CuHg₂BSe₂S₂ in No. 1
functional: vdW-DF-cx
remark: doubtful: it includes the strain energy of another functional's geometry
energy of mixing from CuHg2BS4 and CuHg2BSe4 in the I-4 structure: -4.092 meV/atom